Task: estimate the AMSET without the carriers' screening of phonons (r2SCAN's bands fitted to HSE06's, with spin-orbit coupling) result for Cu₂InAlSe₂S₂ (C2, no. 5).
Answer: electron mobility at 900 K (AMSET) 86 cm² V⁻¹ s⁻¹, peak n-type thermoelectric power factor S²σ at 900 K from AMSET 7.0 μW/(cm K²), n-type Seebeck coefficient S (10¹⁹ cm⁻³, 900 K, AMSET) -233 μV K⁻¹, peak dimensionless figure of merit for electron carriers at 900 K with an assumed phonon thermal conductivity κph 0.47, second-best-axis μn at 900 K computed with AMSET 86 cm² V⁻¹ s⁻¹ and Fröhlich scattering rate for electrons in the pristine material at 900 K 85.9 per ps